DFT results

Within r²SCAN, trigonal BaPdSc2O6 in P-31m is found to have a density ρ of 4.48 g/cm3 and a cohesive energy of 5.83 eV/atom.
Within r²SCAN, a cubic SrLaAlTiO6(211) slab in F-43m is found to have a surface formation energy of 1.52 J/m2.
Within r²SCAN, NiAs-type IrSn in P63/mmc is found to have a ΔH_f of -0.25 eV/atom.
orthorhombic Pd2HfO5 in Pnma was studied in r²SCAN, where its volume equals 11.3 Å³ per atom.
monoclinic AgAu6Zn2Al in P21 was studied in r2SCAN+rVV10, where its incompressibility equals 124 GPa.
Within r²SCAN, Mg2ZrO3 in P31m is found to have a volume of 10.6 Å³ per atom.
Y2MgS4 in Cmmm was studied in r2SCAN+rVV10, where its volume equals 23.1 Å³ per atom.
triclinic TaO2(NO3) in P-1 was studied in r2SCAN+rVV10, where its density ρ equals 5.48 g/cm3, its signed distance to the hull of all other phases (positive above) equals 20 meV per atom and its cohesive energy equals 5.56 eV/atom.
tetragonal CsMn2TeF3 in I-4m2 was studied in HSE, where its calculated E_g (direct) equals 3.81 eV.
Within r2SCAN+rVV10, trigonal ScAlP2 in P3m1 is found to have a density ρ of 2.77 g/cm3, a signed distance to the hull of all other phases (positive above) of 241 meV per atom and a cohesive energy of 4.74 eV/atom.
monoclinic FeRuTcO6 in C2 was studied in r2SCAN+U, where its maximum local moment m_max equals 3.95 μ_B, its μ_0M_s equals 0.62 T and its energy of the lowest non-ferromagnetic order relative to the ferromagnetic state equals 17 meV per magnetic atom.
Within r²SCAN, trigonal MnInGaAlO6 in P31m is found to have a volume of 10.5 Å³ per atom.
triclinic BaTi2PdAs4 in P-1 was studied in r²SCAN, where its ΔH_f equals -0.93 eV/atom.
Within r²SCAN, tetragonal Ti2VAl in P4/mmm is found to have a density ρ of 4.49 g/cm3, a cohesive energy of 4.67 eV/atom and a density of states at the Fermi level of 0.548 per eV per atom.
The (101) surface of Zr3Co2Pd2In2Sb in I-4m2 was studied in r2SCAN+rVV10, where its surface formation energy equals 1.91 J/m2.
Within r²SCAN, monoclinic Co7Ge3 in C2/m is found to have an incompressibility of 191 GPa.